Calculated properties

Task: estimate the HSE06 on r²SCAN geometries result for a Ga atom (bonded to 4 O at 1.81 to 1.89 Å) (the 4th highest in coupling of 4 such) in amorphous InGaZnO₄ with a low mass density of 4.75 g cm⁻³ (defect-free quenched configuration #8) (remark: such values missed their lab check; a learned potential made the glass).
Answer: C_Q(⁷¹Ga) -14.5 MHz

Q: What does r²SCAN ΔSCF on r²SCAN+rVV10 geometries give for a C atom (in C4H12N, which has no bond to the surface; bonded to 3 H and C; 2.6 Å above the adsorbate-free surface's top heavy atom) of reacted HNEt2 (turned into C4H12N (with H from the slab, with no bond to the surface)) on amorphous SiO₂ with a surface OH density of 4.1 nm⁻² (surface coverage 0.69 nm⁻²) (remark: its lab check passed, but had no case like this; one small patch, and a learned potential made the glass; the surface is metastable, as it has a lower form; other products may be lower)?
A: The binding energy E_b of the carbon 1s level with respect to the vacuum level of the surface without adsorbates (calibrated to one measured line) is 291.31 eV.